Computed values

crystal & system & method & remark & free-surface segregation energy from a substitutional site in bulk Ir (negative if bound) (solute at its most stable site on either fracture surface) [eV] \\
\hline
Cu at the Ir Σ3 (112)[1-10] symmetric tilt GB (fcc) & A = 0.72 nm² per solute & r²SCAN & not checked against measurements & -0.89 \\